Computed values

crystal & case & method & remark & κL (300 K, defect IFC perturbation only) [W/(m K)] \\
\hline
4H-SiC & Ca_Si center, 4H polytype, quasi-cubic (k) Si site, charge +1, 3 unpaired electrons, no free-carrier scattering, 1e20 defects/cm³, averaged over directions & PBEsol (partly with r2SCAN force constants) + T-matrix and Boltzmann transport & the same calculation in r2SCAN missed its lab check on dopants that give free carriers; the defect's scattering is probably a little low; leaves out scattering by the defect's spin or reorientation; from a small supercell, whose images affect the defect strongly & 153 \\